DFT results

formula; space group; system; theory; remark; surface energy [J/m2]; expt.
AlAs₃In₂ (100); Imm2, orthorhombic; 6.3 Å slab; PET-MAD-S 1.6 (machine-learned potential); -; 0.70; -
2H-CuInO2; P63/mmc; (11-20) surface, 6.7 Å film; PET-MAD-S 1.6 (machine-learned potential); -; 1.03; -
ε-NTa (10-10); P-62m, hexagonal; 7.4 Å slab; DFT-LDA; -; 3.17; -
CaO₆SrTi₂ (100); I-42m, tetragonal; 8.1 Å slab; GGA-PBEsol; -; 1.08; -
AlAs₂Ga₂Sb (100); Pmn2₁, orthorhombic; 8.2 Å slab; GGA-PBEsol; -; 0.64; -
Mg₂STe₃Zn₂ (010); Cm, monoclinic; 10.6 Å slab; PET-OMAD-S (machine-learned potential); -; 0.29; -
o-HfO₂ (100); Pca2₁, orthorhombic; 7.9 Å slab; PW91; doubtful: it includes the strain energy of another functional's geometry; 1.30; -
stishovite (O₂Si); P4₂/mnm, tetragonal; (001) facet, 5.3 Å slab; MACE-MPA-0 (machine-learned potential); -; 0.68; O2Si (phase not stated): mean surface energy = 0.307 J/m² (silica)
rutile O₂V (001); -; 5.6 Å slab; GGA-PBE; doubtful: it includes the strain energy of another functional's geometry; 0.93; -
Nb2RuPt; P4/mmm; (110) surface, 4.0 Å film; PET-OMat-S (machine-learned potential); -; 2.23; -
PbSSeSn (11-20); R3m, rhombohedral; 6.4 Å slab; DFT-LDA; doubtful: it includes the strain energy of another functional's geometry; 0.61; -
WN; P63mc; (10-10) surface, 5.1 Å film; PET-MAD-S 1.6 (machine-learned potential); -; 0.66; -
wurtzite AsIn (10-10); P6₃mc, hexagonal; 7.4 Å slab; PET-OMAD-S (machine-learned potential); -; 0.46; AsIn (F-43m): surface energy = 0.43 J/m² (single crystal, (110) face, indentation)
Ag₂Pd (001); Immm, orthorhombic; 4.3 Å slab; GGA-PBE; -; 0.98; -
Al₅As₃InP₃ (010); Cm, monoclinic; 17.9 Å slab; GGA-PBEsol; -; 0.84; -
AlGa₂N₃ (11-20); P3m1, trigonal; 9.5 Å slab; GGA-PBE; -; 1.87; -
MgO₂Zn (010); Cmmm, orthorhombic; 7.7 Å slab; GGA-PBE; doubtful: it includes the strain energy of another functional's geometry; 3.09; -
MnFePdNi; P4mm; (110) surface, 5.7 Å film; SevenNet-0 (machine-learned potential); -; 1.27; -
Cu₃Ni₂ (100); C2/m, monoclinic; 3.6 Å slab; r2SCAN+rVV10; doubtful: it includes the strain energy of another functional's geometry; 2.38; -
C₄CoSc₃ (010); Immm, orthorhombic; 6.4 Å slab; GGA-PBE; doubtful: it includes the strain energy of another functional's geometry; 2.25; -
beta-N₄Si₃ (0001); -; 7.3 Å slab; PET-OMAD-S (machine-learned potential); -; 2.83; N4Si3 (phase not stated): mean surface energy = 1.8 J/m² (clean powder)
Al₄GaP₅ (11-20); R3m, rhombohedral; 5.8 Å slab; PBE+D4; doubtful: it includes the strain energy of another functional's geometry; 1.21; -
SeTe (100); C2, monoclinic; 11.0 Å slab; GGA-PBEsol; doubtful: it includes the strain energy of another functional's geometry; 0.54; -
AsB₃PSb (11-20); P3m1, trigonal; 3.4 Å slab; DFT-LDA; -; 1.17; -